Calculated properties

solid Hf(C4H9Se)2(C5H5)2 (C4H9Se has SMILES CC(C)(C)[Se-]), molecular crystal, space group P41212, 4 formula units per primitive cell, hypothetical packing copied from the Zr analogue by PBE0-D4//rev-vdW-DF2 (remark: the same calculation in rev-vdW-DF2 missed its lab check on differences between like compounds) => E$_{sub}$ (no ZPE or thermal corrections) 123.4 kJ mol⁻¹, enthalpy of sublimation at 298 K 117.8 kJ mol⁻¹, D4 London dispersion contribution to the sublimation energy (no vibrations) 122.4 kJ mol⁻¹
vaporization of 1/4 Nb$_4$F$_{20}$(s) as NbF$_5$(g), molecular crystal, space group C2/m, 1 formula unit per primitive cell by r2SCAN+rVV10//rev-vdW-DF2 (remark: the same calculation in rev-vdW-DF2 missed its lab check on differences between like compounds) => E$_{sub}$ (no ZPE or thermal corrections) 110.3 kJ mol⁻¹, enthalpy of sublimation at 298 K 105.7 kJ mol⁻¹
solid Zr(C12H26N2O2)(OiPr)2 (C12H26N2O2 has SMILES CN(CCN(C)CC(C)(C)[O-])CC(C)(C)[O-]), molecular crystal, space group P-1, 2 formula units per primitive cell, hypothetical packing copied from the Ti analogue by r2SCAN-D4//rev-vdW-DF2 (remark: the same calculation in rev-vdW-DF2 missed its lab check on differences between like compounds) => E$_{sub}$ (no ZPE or thermal corrections) 107.0 kJ mol⁻¹, ΔH$_{sub}$(298 K) estimated as ΔE$_{static}$ − 2RT 102.0 kJ mol⁻¹, D4 London dispersion contribution to the sublimation energy (no vibrations) 74.3 kJ mol⁻¹
solid Ti(O2CtBu)3(OtBu), molecular crystal, space group P21, 2 formula units per primitive cell by r2SCAN+rVV10//rev-vdW-DF2 (remark: the same calculation in rev-vdW-DF2 missed its lab check on differences between like compounds) => E$_{sub}$ (no ZPE or thermal corrections) 139.5 kJ mol⁻¹, ΔH$_{sub}$(298 K) estimated as ΔE$_{static}$ − 2RT 134.5 kJ mol⁻¹
solid Zr(C9H20N3)2Cl2 (C9H20N3 has SMILES CCN=C([N-]C(C)(C)C)N(C)C), molecular crystal, space group P21/c, 4 formula units per primitive cell, an ordered model of a disordered crystal by r2SCAN+rVV10//rev-vdW-DF2 (remark: the same calculation in rev-vdW-DF2 missed its lab check on differences between like compounds) => E$_{sub}$ (no ZPE or thermal corrections) 168.8 kJ mol⁻¹, ΔH$_{sub}$(298 K) estimated as ΔE$_{static}$ − 2RT 163.8 kJ mol⁻¹
solid Al(C9H19N2)2Cl (C9H19N2 has SMILES CCC(=NC(C)C)[N-]C(C)C), molecular crystal, space group C2/c, 2 formula units per primitive cell by PBE0-D4//rev-vdW-DF2 (remark: the same calculation in rev-vdW-DF2 missed its lab check on differences between like compounds) => E$_{sub}$ (no ZPE or thermal corrections) 111.7 kJ mol⁻¹, ΔH$_{sub}$(298 K) estimated as ΔE$_{static}$ − 2RT 106.8 kJ mol⁻¹, D4 London dispersion contribution to the sublimation energy (no vibrations) 126.8 kJ mol⁻¹
vaporization of 1/2 Mo$_2$Cl$_{10}$(s) as MoCl$_5$(g), molecular crystal, space group P-1, 1 formula unit per primitive cell by rev-vdW-DF2 (remark: this method missed its lab check on differences between like compounds; the crystal has an imaginary mode; the crystal's electronic state is unsure; this functional's sublimation energies depend on the pseudopotentials) => E$_{sub}$ (no ZPE or thermal corrections) 101.5 kJ mol⁻¹, enthalpy of sublimation at 298 K 96.8 kJ mol⁻¹
solid Ti(C8H16O2S)2 (C8H16O2S has SMILES CC(C)([O-])CSCC(C)(C)[O-]), molecular crystal, space group C2/c, 2 formula units per primitive cell by r2SCAN-D4//rev-vdW-DF2 (remark: the same calculation in rev-vdW-DF2 missed its lab check on differences between like compounds) => E$_{sub}$ (no ZPE or thermal corrections) 120.8 kJ mol⁻¹, ΔH$_{sub}$(298 K) estimated as ΔE$_{static}$ − 2RT 115.8 kJ mol⁻¹, D4 London dispersion contribution to the sublimation energy (no vibrations) 82.5 kJ mol⁻¹